Computed values

DLPNO-CCSD(T)/CBS//B3LYP-D4 plus ωB97M-V/SMD solvation gives the aqueous cleavage of the Si-O bond of SiH(CH3)2-OSiH3 (a cluster model of a silylated oxide or low-k film) by HF (3 further explicit waters, etchant at 1 mol/L, associative path) (remark: this method missed its lab check; in ωB97M-V/SMD it lies below a neighboring minimum, so is no barrier from that side) a Gibbs free energy of the first transition state (Si-F bond formation and 2 H transfers) relative to the separated reactants at 25 °C of 94.7 kJ mol⁻¹. ωB97M-V/C-PCM//B3LYP-D4 gives the oxidation of the Si-Si linkage in Si(SiH3)(OH)2-SiH3 (a molecular model of silicon) in aqueous media with H2O2 as the oxidant (extra explicit H2O: 6, etchant: 1 mol/L, reaction type: multistep oxidation) (remark: this method missed its lab check; in ωB97M-V/SMD it lies below a neighboring minimum, so is no barrier from that side) a Gibbs free energy difference ΔG at 25 °C of transition state 1 (Si-O formation accompanied by H transfer) with respect to the sum of the isolated reactants of 71.4 kJ mol⁻¹. ωB97M-V/SMD//B3LYP-D4 predicts that the oxidation of the Si–Si bond in the silicon cluster model SiH(SiH3)2-SiH3 by HO2⁻ in aqueous solution (stepwise oxidation, etchant concentration 1 mol/L, no extra explicit H2O) (remark: this method missed its lab check; no saddle was found, so a constrained structure stands in for it; in ωB97M-V/SMD it lies below a neighboring minimum, so is no barrier from that side; with so few waters the separated reactants lie too high, so the etchant seems too reactive) has a ΔG‡(TS1) vs. separated reactants (Si–O formation, 25 °C) of 19.0 kJ mol⁻¹. ωB97M-V/C-PCM//B3LYP-D4 gives the breaking of the boron–oxygen bond of BF2–OSi(OH)3, a molecular model of borosilicate glass, by the F⁻ anion in water (3 added explicit waters, c(etchant) = 1 mol/L, along the associative path) (remark: this method missed its lab check; no saddle was found, so a constrained structure stands in for it) a Gibbs free energy difference ΔG at 25 °C of transition state 1 (B-O formation accompanied by H transfer) with respect to the sum of the isolated reactants of -0.4 kJ mol⁻¹.